Simulation summary

Compound & Space group & System & Method & Remark & Result \\
\hline
monoclinic Ni₃PtSi₄Ti₄ & #6 & neutral missing nickel atom (VNi) (site 1 of 3), 24-atom supercell, referenced to the pure elements & PET-OMat-S (machine-learned potential) & - & formation enthalpy 2.07 eV \\
orthorhombic Al₂GaNP₂ & #44 & (1 0 0)-oriented surface, thickness t = 3.6 Å & AM05 & - & ionization energy 5.26 eV \\
trigonal GeSeSn₂Te₂ & #156 & - & GGA-PBEsol & - & modulus of rigidity (Hill average) 27.96 GPa; Young's modulus (Voigt–Reuss–Hill average) 68.94 GPa; elastic constant C11 90.24 GPa; elastic constant C12 22.02 GPa \\
rhombohedral GaO₆Sc₃ & #146 & - & optB88-vdW & doubtful: it includes the strain energy of another functional's geometry & mixing energy relative to Ga₂O₃ and Sc₂O₃ in the R3̄ structure 14.57 meV/atom \\